In$_4$N$_2$PAs (Cm)
functional: DFT (PBEsol)
near-Fermi-level density of states (DOS, window half-width ≈ 0.4 eV): 0.156 states/eV per atom

ZrSe (Cmcm)
functional: DFT-LDA
near-Fermi-level density of states (DOS, window half-width ≈ 0.4 eV): 0.377 states/eV per atom
relative total energy (P-6m2 phase taken as zero): 62.59 meV/atom

Si$_4$Ge$_2$SnC (Cm)
functional: DFT (PBEsol)
near-Fermi-level density of states (DOS, window half-width ≈ 0.4 eV): 0.205 states/eV per atom
Γ-point frequency of the computational cell's topmost phonon branch: 756.3 cm⁻¹
excess enthalpy over a mechanical mixture of Cm Si$_2$GeSn and Cm Si$_2$GeC: 138.8 meV/atom

Sc$_6$As$_2$PS$_3$ (C2/m)
functional: r2SCAN meta-GGA
near-Fermi-level density of states (DOS, window half-width ≈ 0.4 eV): 0.390 states/eV per atom

ScAgIn (Amm2)
functional: SOGGA
near-Fermi-level density of states (DOS, window half-width ≈ 0.4 eV): 0.696 states/eV per atom

Sc$_3$Ti$_3$Ru$_2$Al$_4$ (I4/mmm), shear strain of +6.75% between the [100] and [001] directions
functional: AM05
near-Fermi-level density of states (DOS, window half-width ≈ 0.4 eV): 0.784 states/eV per atom

Li$_2$MgIr$_3$Ni$_3$Ga$_3$ (Imm2)
functional: BEEF-vdW
near-Fermi-level density of states (DOS, window half-width ≈ 0.4 eV): 0.333 states/eV per atom
excess enthalpy over a mechanical mixture of F-43m MgIrNiGa and F-43m LiIrNiGa: -5.770 meV/atom

La$_2$W$_4$SiGe$_3$C$_2$ (I4mm)
functional: HSE06 hybrid DFT
near-Fermi-level density of states (DOS, window half-width ≈ 0.4 eV): 0.296 states/eV per atom

PdTe (Cmcm)
functional: HSE12
near-Fermi-level density of states (DOS, window half-width ≈ 0.4 eV): 0.382 states/eV per atom

TiTaMnRu (Cmm2)
functional: SOGGA
near-Fermi-level density of states (DOS, window half-width ≈ 0.4 eV): 0.320 states/eV per atom

CuAu-I-type PtMn, +1.6% strain applied along the [001] axis
functional: LDA (VWN)
remark: doubtful: the run may have ended in a false, metastable or unconverged electronic or spin state
near-Fermi-level density of states (DOS, window half-width ≈ 0.4 eV): 0.638 states/eV per atom
max. atomic spin moment m$_s$: 3.554 μB
experiment: unstrained PtMn (P4/mmm): ordered moment = 4.3 μB (for Mn, neutron diffraction)

spinel ZnV$_2$O$_4$
functional: r²SCAN+rVV10
remark: not the ground state
near-Fermi-level density of states (DOS, window half-width ≈ 0.4 eV): 0.507 states/eV per atom
spin polarisation of the electronic states near the Fermi level: 99.60 %
max. atomic spin moment m$_s$: 1.634 μB
experiment: ordered moment = 0.8 μB (for V)

ScAgGa (Cmcm)
functional: optPBE-vdW
near-Fermi-level density of states (DOS, window half-width ≈ 0.4 eV): 0.720 states/eV per atom

Au4Ag (C2/m)
functional: AM05
near-Fermi-level density of states (DOS, window half-width ≈ 0.4 eV): 0.267 states/eV per atom

Zr8AgAuIn2 (C2/m), +1% biaxial strain in the (001) plane
functional: DFT (PBEsol)
near-Fermi-level density of states (DOS, window half-width ≈ 0.4 eV): 0.923 states/eV per atom
mean in-plane normal stress in the tension-positive convention: 1.220 GPa

Cr2MoRh6Pt3 (C2/m)
functional: r2SCAN meta-GGA
near-Fermi-level density of states (DOS, window half-width ≈ 0.4 eV): 0.964 states/eV per atom
spin polarisation of the electronic states near the Fermi level: 34.56 %
Γ-point frequency of the computational cell's topmost phonon branch: 241.9 cm⁻¹
max. atomic spin moment m$_s$: 3.019 μB

Mg$_2$CdSc$_6$Zn$_3$ (Cmmm)
functional: r2SCAN meta-GGA
near-Fermi-level density of states (DOS, window half-width ≈ 0.4 eV): 0.805 states/eV per atom

Cr$_3$Co$_6$InGa$_2$ (Immm)
functional: r2SCAN meta-GGA
near-Fermi-level density of states (DOS, window half-width ≈ 0.4 eV): 0.886 states/eV per atom
spin polarisation of the electronic states near the Fermi level: 43.06 %
Γ-point frequency of the computational cell's topmost phonon branch: 285.9 cm⁻¹
max. atomic spin moment m$_s$: 1.878 μB
excess enthalpy over a mechanical mixture of Fm-3m CrCo$_2$In and Fm-3m CrCo$_2$Ga: 11.59 meV/atom

NbWSi (Pnma)
functional: r²SCAN+SOC
near-Fermi-level density of states (DOS, window half-width ≈ 0.4 eV): 0.572 states/eV per atom

HfZrMoN3 (P-6m2)
functional: r2SCAN meta-GGA
near-Fermi-level density of states (DOS, window half-width ≈ 0.4 eV): 0.528 states/eV per atom

W$_2$InGaO$_8$ (Imm2)
functional: r2SCAN meta-GGA
near-Fermi-level density of states (DOS, window half-width ≈ 0.4 eV): 0.442 states/eV per atom

HfWN$_2$ (P-6m2)
functional: AM05
near-Fermi-level density of states (DOS, window half-width ≈ 0.4 eV): 0.410 states/eV per atom

Ir6Zn3ZrAl2 (Immm)
functional: optB88-vdW
near-Fermi-level density of states (DOS, window half-width ≈ 0.4 eV): 0.240 states/eV per atom

La$_3$YSc$_2$Se$_3$S$_3$ (Cm), in the unit cell of La$_3$YLu$_2$Se$_3$S$_3$
functional: r²SCAN+SOC
near-Fermi-level density of states (DOS, window half-width ≈ 0.4 eV): 0.487 states/eV per atom